First-principles data

Compound  System  Method  Remark  Result
W diffusion along the coincidence-site-lattice interface between Rh(111) and Al-terminated α-Al₂O₃(0001)  3:1 lattice match, 30° rotation, strains of -2.2% and -2.2% in Al₂O₃  PBEsol  the same calculation in r2SCAN missed its lab check; an idealized interface; the cell's two interfaces act on each other across the thin layer  relative energy of substitutional W, referenced to the most stable W state there 0.00 eV; energy of the W_Rh–V_Rh pair relative to the most stable W state there 0.96 eV
W diffusion along the Σ5 (001) twist grain boundary in bcc Mo  -  RPBE  the same calculation in r2SCAN missed its lab check  relative energy of substitutional W, referenced to the most stable W state there 0.00 eV; energy of the W_Mo–V_Mo pair relative to the most stable W state there 1.45 eV; energy difference between the W interstitial or interstitialcy and the most stable state of W there 1.90 eV
W diffusion along the coincidence interface of Mo(001) with TiN(001)  8:9 lattice match, 45° rotation, strains of -0.7% and -0.7% in TiN  PBEsol  the same calculation in r2SCAN missed its lab check; an idealized interface  relative energy of substitutional W, referenced to the most stable W state there 0.00 eV; energy of the W_Mo–V_Mo pair relative to the most stable W state there 0.47 eV; energy difference between the W interstitial or interstitialcy and the most stable state of W there 1.61 eV
W diffusion along the coincidence interface of Ru(0001) with Ti-terminated TiN(111)  matched at 16:13 surface cells, rotated by 13.9°, TiN strained by 0.3% and 0.3%  RPBE  the same calculation in r2SCAN missed its lab check; an idealized interface  relative energy of substitutional W, referenced to the most stable W state there 0.00 eV; energy of the W_Ru–V_Ru pair relative to the most stable W state there 1.58 eV